{"formula": "tetragonal SiGeO4", "sg": "I-4", "xc": "SCAN+rVV10", "energy of mixing ΔE_mix (reference states: SiO2 and GeO2, both in space group I-42d) [meV per atom]": 12.75}